First-principles data

Crystal  Case  Functional  Remark  Initial-state In 1s binding-energy shift (relative to its element's mean in the defect-free film) [eV]  Initial-state In 1s binding-energy shift (relative to the same atom without the defect) [eV]
amorphous InGaZnO₄  In atom (bonded to 5 O; 3.97 Å from the defect) at interstitial H (charge +1; as a hydroxyl; nearest metals Ga at 2.3 Å, Ga at 2.4 Å, Zn at 2.6 Å, Zn at 2.6 Å and Ga at 2.9 Å)  r²SCAN  not checked against measurements; a learned potential made the glass; without the cell's charged background, about 0.2 eV higher per unit of positive charge; with the core hole its sign may differ  0.33  -0.01